Simulation summary

GeSiO4 (P1, No. 1), P1 configuration, 50% heteroatomic pairs | PBEsol+D3(BJ) (remark: doubtful: it includes the strain energy of another functional's geometry) | configurational energy relative to the ordered C2 structure containing 75% unlike pairs -4.908 meV atom⁻¹